With CCSD(T)//ωB97X-D3(BJ), we obtain for the gas-phase ion-pair formation e⁻ + IrBr → Ir⁺ + Br⁻ + e⁻ (remark: not checked against measurements; a ground state's spin is unsure) a thermochemical threshold Eth(0 K) of 8.40 eV.